Cu substituting for Au (site 1 of 3) in La2Au4Ga3Si (space group C222) (1 in 12) was studied in HSE06, where its substitution energy equals 0.59 eV.

The neutral O vacancy (Vac_{O}) (site 2 of 4) in WV₂IrO₈ (space group Imm2) (36-atom cell, chemical potentials of the pure elements) was studied in r2SCAN, where its E_f equals 4.33 eV.

Within rVV10, a sheet of AuNbS3 (space group P21/m) (2 layers) is found to have a CBM depth below vacuum of 5.60 eV.

The (001) surface of CdSnGe2O6 (space group C2/c) (10.5 Å film) was studied in HSE12s (remark: doubtful: it includes the strain energy of another functional's geometry), where its surface energy γ equals 0.48 J m-2.